DFT results

HSE06 ΔSCF run on SiO2/4H-SiC (polar faces), Si atom (bonded to 1 O at 1.66 Å and 2 C at 1.88 Å; 1.8 Å from the defect's centre; 0.9 Å into the 4H-SiC from the interface at the Si face (0001) of 4H-SiC) at a C vacancy (charge 0; 1.3 Å into the 4H-SiC from the interface at the Si face (0001) of 4H-SiC) in a stack (remark: atoms' shifts narrowly missed their lab check; one small model of the interface; atoms move off their sites; the frozen core made Si's shifts 12% too large in test molecules) finished: Si 2p chemical shift relative to the same atom in the absence of the defect = -0.23 eV